{"formula": "Rb2ScSbSe4", "sg": "P2/m, No. 10", "xc": "r2SCAN meta-GGA", "incompressibility [GPa]": 40}
{"formula": "Nb3Cu", "sg": "Pm-3n, No. 223", "xc": "r2SCAN meta-GGA", "incompressibility [GPa]": 177}
{"formula": "Co3AgCu4", "sg": "P2/m, No. 10", "xc": "EAM (force field)", "incompressibility [GPa]": 129}
{"formula": "TiNbAs", "sg": "P4/nmm", "xc": "PET-OMat-S (machine-learned potential)", "incompressibility [GPa]": 144}
{"formula": "Eu", "sg": "P63/mmc, No. 194", "experimental value": "Eu (Im-3m): bulk modulus = 8.3 GPa", "xc": "DFT (PBEsol)", "incompressibility [GPa]": 16}
{"formula": "AuNaS", "sg": "Cmcm, No. 63", "xc": "DFT (PBEsol)", "incompressibility [GPa]": 22}
{"formula": "Pt16BiSb", "sg": "C2/m", "xc": "DFT (PBEsol)", "incompressibility [GPa]": 245}
{"formula": "TiInCl6", "sg": "R-3, No. 148", "xc": "SevenNet-l3i5 (machine-learned potential)", "incompressibility [GPa]": 18}
{"formula": "WPt7", "sg": "Fm-3m, No. 225", "xc": "r2SCAN meta-GGA", "incompressibility [GPa]": 288}
{"formula": "CdTlSbS", "sg": "R3m, No. 160", "xc": "MACE-MPA-0 (machine-learned potential)", "incompressibility [GPa]": 39}
{"formula": "LuCoGe3", "sg": "I4mm, No. 107", "xc": "SevenNet-l3i5 (machine-learned potential)", "incompressibility [GPa]": 101}
{"formula": "BaZnGe2O6", "sg": "R-3", "xc": "WC", "incompressibility [GPa]": 107}
{"formula": "CoPdCu4Zn6", "sg": "I4/mmm", "xc": "DFT (PBEsol)", "incompressibility [GPa]": 147}
{"formula": "LiTmS2", "sg": "R-3m, No. 166", "xc": "PET-OMat-S (machine-learned potential)", "incompressibility [GPa]": 50}
{"formula": "Mn4C", "sg": "Pm-3m, No. 221", "case": "at the lattice parameters of Mn4N", "xc": "DFT (PBEsol)", "remark": "doubtful", "incompressibility [GPa]": 259}
{"formula": "CuGaSTe", "sg": "Cc", "xc": "PET-MAD-S 1.6 (machine-learned potential)", "incompressibility [GPa]": 64}
{"formula": "Al5BNP3As2", "sg": "Pm, No. 6", "xc": "DFT (PBEsol)", "incompressibility [GPa]": 93}
{"formula": "LiTaTe2", "sg": "P63/mmc, No. 194", "xc": "DFT (PBEsol)", "incompressibility [GPa]": 57}
{"formula": "Co3PtGe4", "sg": "C2/m, No. 12", "case": "at the lattice parameters of Co3NiGe4", "xc": "DFT (PBEsol)", "incompressibility [GPa]": 221}
{"formula": "Cd3Zn4Te7", "sg": "Cm, No. 8", "xc": "Stillinger-Weber (force field)", "incompressibility [GPa]": 48}
{"formula": "ScIrPdB2", "sg": "I-4m2, No. 119", "xc": "DFT (PBEsol)", "incompressibility [GPa]": 234}
{"formula": "YSc2SnC", "sg": "P4/mmm", "xc": "HSE06 hybrid DFT", "incompressibility [GPa]": 101}
{"formula": "BaCoF6", "sg": "R-3m, No. 166", "xc": "PET-OMat-S (machine-learned potential)", "incompressibility [GPa]": 46}
{"formula": "Rb3SiH7", "sg": "P4/mbm, No. 127", "xc": "PET-MAD-S 1.6 (machine-learned potential)", "incompressibility [GPa]": 18}
{"formula": "CoPd3Ni4", "sg": "I4/mmm, No. 139", "xc": "PET-OMat-S (machine-learned potential)", "incompressibility [GPa]": 181}
{"formula": "BaZnBiH", "sg": "P3m1, No. 156", "xc": "PET-OMat-S (machine-learned potential)", "incompressibility [GPa]": 35}
{"formula": "Fe3Ir13", "sg": "Amm2, No. 38", "xc": "PET-OMat-S (machine-learned potential)", "incompressibility [GPa]": 131}
{"formula": "Fe2VCSn", "sg": "P4/mmm, No. 123", "xc": "r2SCAN meta-GGA", "remark": "not the ground state", "incompressibility [GPa]": 160}
{"formula": "MgB2SiN4", "sg": "I-42m, No. 121", "xc": "r2SCAN meta-GGA", "incompressibility [GPa]": 271}
{"formula": "ordered CaAlSi0.5Ge0.5O4F", "sg": "C2, No. 5", "xc": "HSE06 hybrid DFT", "incompressibility [GPa]": 129}
{"formula": "NbAg4", "sg": "I4/m", "xc": "DFT (PBEsol)", "incompressibility [GPa]": 142}
{"formula": "AlCo2Cu5", "sg": "C2/m", "xc": "PET-OMat-S (machine-learned potential)", "incompressibility [GPa]": 145}